DFT results

Task: estimate the DD-PBE0 on r2SCAN+rVV10 geometries result for rutile TiO2 with 1 Al_Ti and 1 H_i per 8-f.u. cell (most energetically favorable configuration examined, (101) film epitaxially constrained to the IrO2 lattice, symmetry P1) (remark: not checked against measurements; for one orientation of the dopants).
Answer: calculated bandgap 3.54 eV

Task: estimate the HSE06 on r2SCAN+rVV10 geometries result for polar orthorhombic (Pca21) HfO2 ((111) film at +2% biaxial strain, lowest unconstrained path found for polarization reversal in 32 formula units) (remark: the saddle is unconfirmed).
Answer: calculated bandgap (at the transition state) 6.08 eV